First-principles data

Mn2Fe3Ge [I41/amd] was studied in DFT (r2SCAN), where its magnetic moment equals 0.00 μB per atom. Within r²SCAN+rVV10, BiPtBa [P-6m2, #187] is found to have an inverse volume compressibility of 51.7 GPa. Within r²SCAN+rVV10, C₁₁H₁₀BF₂IN₂ [P-1, #2] is found to have a hole effective mass at 13° from the normal to the ab plane of 3.5 mₑ, a mh* (19° from a*) of 17 mₑ and a hole mass mh at 3° off the b-axis of 28 mₑ. CuY₈Se₇ [Fm-3m, #225] was studied in DFT (r2SCAN), where its electron occupation of the 4d subshell per yttrium atom equals 2.2, its electron occupation of the 3d subshell per copper atom equals 9.6, its normalized first moment of the occupied Cu 3d projected density of states about EF equals -3.49 eV, its electron occupation of the 4p subshell per selenium atom equals 4.6 and its normalized first moment of the occupied Se 4p projected density of states about EF equals -5.03 eV. BaCaMg2Ni [P4/mmm] was studied in DFT (r2SCAN), where its heat of formation equals -0.02 eV/atom. Zn₂Cu₃V [P4/mmm, #123] was studied in DFT (r2SCAN), where its spectral width of the hyperbolic regime equals 0.00 eV and its average interband dielectric loss factor ε″ over the 800–2500 nm band equals 44. Within DFT (r2SCAN), SnTiLi₄O₆ [C2, #5] is found to have an effective mass mn* for electrons 6° away from the a axis of 1.7 mₑ, an electron effective mass along the b axis of 1.9 mₑ and an electron effective mass at 6° from c* of 15 mₑ. Within DFT (r2SCAN), AlNi₄Y [F-43m, #216] is found to have an interband part of Im ε(ω) at a photon energy of 3 eV of 10 and an interband part of Im ε(ω) at a photon energy of 5 eV of 9.5. ZnNi₂Nb [Pmmn, #59] was studied in DFT (r2SCAN), where its nearest-neighbour bond length d(Ni–Zn) equals 2.50 angstrom and its nearest-neighbour bond length d(Nb–Ni) equals 2.54 angstrom. C14H20O4 [P-1] was studied in r²SCAN+rVV10, where its incompressibility equals 17 GPa. Within DFT (r2SCAN), PtNi₂Fe₆ [C2/m, #12] is found to have a magnetic moment of 2.10 μB per atom. Within r²SCAN+rVV10, C₁₈H₁₈O [P2₁, #4] is found to have a nearest-neighbour bond length d(C–H) of 1.08 angstrom, a nearest-neighbour bond length d(C–O) of 1.22 angstrom and a dNN(C–C) of 1.34 angstrom.